DFT results

4H-SiC (P63mc), native carbon interstitial paired with phosphorus replacing silicon, 4H polytype, charge 0, Cs symmetry, local vibrational mode: the 3rd highest of 4, mostly of atoms other than the defect's C and P, in a phonon gap by PBEsol at r2SCAN's lattice (remark: its lab check passed, but had no case like this) → harm. freq. 708 1/cm
*CH3C(CH2)C(CH2)(CH3)O → *CH3C(CH2)(O)C(CH2)CH2 + *H over Ru(10-11) by harmonic transition-state theory on RPBE//rev-vdW-DF2 → decadic logarithm of the forward rate coefficient in s⁻¹ at 200 °C 9.1, decadic logarithm of the forward rate coefficient in s⁻¹ at 300 °C 9.8, decadic logarithm of the forward rate coefficient in s⁻¹ at 400 °C 10.3, log10 of the backward rate constant in site⁻¹ s⁻¹ at 300 °C and unit coverages 6.2
hydroxylated (0001) surface of α-Al2O3 with a bridging OH density of 15.3 nm⁻², O atom (bonded to O of the surface; accepting 2 H bonds from O) of adsorbed atomic O, θ = 0.73 nm⁻² by HSE06 ΔSCF on r2SCAN+rVV10 geometries (remark: less sure, as electrons probably drifted into a level that the hole pulls down) → O 1s binding energy (referenced to the vacuum level of the adsorbate-free surface, calibrated to one measured line) 535.29 eV, binding energy offset of the oxygen 1s photoemission peak from the substrate's own peak 1.14 eV
reaction Ni(CO)4* → Ni(CO)3* + CO* on Al/Ni-terminated NiAl(110) precovered with 2.1 C2H5 per nm², 0.94 nm² surface supercell by RPBE//rev-vdW-DF2 (remark: no saddle was found on the path; it binds differently on the clean surface; the top lies below the separated reactants or products) → ΔE_max of the proposed path (covered − clean surface, gas-phase reference) -0.83 eV